Simulation summary

Q: What does r²SCAN give for the (11-20) surface of Ta11NbN12 (R32)?
A: The surface energy γ is 3.02 J m⁻².

Q: What does r²SCAN give for the CuMgInTe3 (105) surface (I-42d)?
A: The surface energy γ is 0.39 J m⁻².

Task: estimate the r²SCAN result for the (110) surface of TiSnO4 (I41md).
Answer: surface energy γ 1.12 J m⁻²

Q: What does r²SCAN give for the (0001) surface of ZnAl10O16 (R3m)?
A: The surface energy γ is 1.26 J m⁻².